Calculated properties

Crystal; Space group; System; Theory; Remark; Result
lone Ag atom on a substrate-free pristine 1H-MoS2 single layer; -; at its adsorption site; r2SCAN+rVV10; -; "Bader charge on the Ag atom 0.29 e; local magnetic moment on the Ag atom from Hirshfeld partitioning 0.41 μ_B; total spin moment M_tot 1 μ_B; shortest silver–sulfur distance 2.71 Å"
TiB2 (titanium diboride); #191; vacancy-assisted Ag migration, occupying the Ti lattice site, associated with a missing Ti atom; r2SCAN meta-GGA; -; "Bader charge of Ag in the lowest-energy configuration 0.30 e; μ(Ag) in the lowest-energy state 0.0 μ_B; defect-induced volume change upon relaxation, lowest-energy state 3.5 Å^3; shortest Ag–B interatomic distance in the most stable configuration 2.33 Å; shortest Ag–Ti interatomic distance in the most stable configuration 2.92 Å"
Ag substituting for Ta in amorphous Ta75Si25; -; mean value over the sites sampled; r2SCAN meta-GGA; a learned potential made the glass; "Bader charge on the Ag atom -0.81 e; Ag Bader volume 17.9 Å^3; local moment on the Ag atom 0.0 μ_B; nearest-neighbour distance from Ag 2.46 Å"
TiAl3; I4/mmm; Ag migration by the vacancy mechanism, on Al's site, paired with a vacancy of Al; r2SCAN meta-GGA; -; "QB(Ag, TS) from Bader charge analysis -1.02 e; Ag magnetic moment at the saddle point 0.0 μ_B; relaxation volume at the saddle point 0.9 Å^3; nearest silver-aluminum distance at the transition state 2.62 Å; nearest silver-titanium distance at the transition state 2.70 Å"
single Ag atom on Se-deficient freestanding monolayer 1H-MoSe2, one Se atom removed from the top surface; -; adatom site after deposition from below; r2SCAN+rVV10; -; "Bader charge on the Ag atom 0.46 e; local magnetic moment on the Ag atom from Hirshfeld partitioning 0.00 μ_B; total spin moment M_tot 1 μ_B; shortest silver–selenium distance 2.71 Å"
Ru (ruthenium metal); #194; Ag_Ru at the (0001) I1 stacking fault; r2SCAN meta-GGA; -; "net atomic charge of Ag from Bader analysis, site nearest the fault plane -0.12 e; shortest interatomic distance from Ag at the site adjacent to the fault plane (closest site) 2.715 Å; net atomic charge of Ag from Bader analysis, far from the fault -0.12 e; nearest-neighbor distance of Ag far from the fault 2.696 Å; defect relaxation volume away from the fault, in the bulk-like region 3.0 Å^3"
an extra Ag atom in amorphous Ta4N; -; relaxed from the largest voids, mean over sites; r2SCAN meta-GGA; a learned potential made the glass; "QB(Ag), relaxed site -1.13 e; Bader atomic volume of Ag in the relaxed resting position 19.0 Å^3; atomic magnetic moment of Ag at a local energy minimum 0.0 μ_B; nearest-neighbour distance from Ag at its equilibrium position 2.55 Å"
TaN (tantalum mononitride); #187; vacancy-assisted Ag migration, occupying the Ta lattice site, associated with a missing Ta atom; r2SCAN meta-GGA; -; "Bader charge of Ag in the lowest-energy configuration 0.35 e; μ(Ag) in the lowest-energy state 0.0 μ_B; defect-induced volume change upon relaxation, lowest-energy state -2.0 Å^3; shortest Ag–N interatomic distance in the most stable configuration 2.34 Å; shortest Ag–Ta interatomic distance in the most stable configuration 2.81 Å"
Ta2C (tantalum hemicarbide); #164; interstitial Ag (Ag_i) diffusion; r2SCAN meta-GGA; -; "QB(Ag, TS) from Bader charge analysis -0.91 e; Ag magnetic moment at the saddle point 0.0 μ_B; relaxation volume at the saddle point 27.3 Å^3; nearest silver-tantalum distance at the transition state 2.21 Å; nearest silver-carbon distance at the transition state 2.83 Å"
an extra Ag atom in amorphous NbN; -; relaxed from the largest voids, mean over sites; r2SCAN meta-GGA; a learned potential made the glass; "Bader charge of Ag at the saddle point of the lowest-barrier hop -0.11 e; Bader volume of Ag at the saddle point of the lowest-barrier hop 17.6 Å^3; on-site magnetic moment of silver at the saddle point of the lowest-activation-energy hop 0.0 μ_B; distance between Ag and the closest neighboring atom at the saddle point of the lowest-barrier jump 2.19 Å"
Ag atom inserted into amorphous MoN; -; relaxed from the largest voids, site-averaged; r2SCAN meta-GGA; a learned potential made the glass; "Bader charge of Ag at the saddle point of the lowest-barrier hop 0.29 e; Bader volume of Ag at the saddle point of the lowest-barrier hop 16.0 Å^3; on-site magnetic moment of silver at the saddle point of the lowest-activation-energy hop 0.0 μ_B; distance between Ag and the closest neighboring atom at the saddle point of the lowest-barrier jump 2.18 Å"
Ti2AlC; #194; Ag_Al center; r2SCAN meta-GGA; -; "Bader charge on Ag -1.33 e; atomic magnetic moment of silver 0.0 μ_B; relaxation volume 2.4 Å^3; closest Ag-Ti contact 2.90 Å; closest Ag-Al contact 3.02 Å"